Simulation summary

| compound | functional | remark | valence offset (film less substrate) [eV] | conduction offset (film less substrate) [eV] | measured |
|---|---|---|---|---|---|
| P42/nmc HfO2(100) on F-43m GaN(110) | r²SCAN+rVV10 with HSE06 band edges | - | -1.29 | 2.01 | the interface of GaN with HfO2: valence band offset 0.3 eV (in size), conduction band offset 0.9 eV (HfO2's edge is the higher, PEALD HfO2, XPS) |
| I-42d CuGaTe2(103) on I-42d CuAlTe2(103), fit 2 | HSE | not checked against measurements | 0.23 | -0.67 | - |
| I-42d CdSnAs2(110)/I-42d AgInSe2(110) heterojunction | r²SCAN+rVV10 | not checked against measurements | 0.30 | -0.03 | - |
| Cmc21 Si2N2O(110)/F-43m GaP(110) heterojunction | r²SCAN+rVV10 with HSE06 band edges | - | -1.96 | 2.48 | - |